Calculated properties

formula & space group & system & method & work function [eV] \\
\hline
tetragonal Ru$_2$ZnSi(110) surface & No. 123 & thickness t = 8.2 Å & DFT-PBEsol & 4.82 \\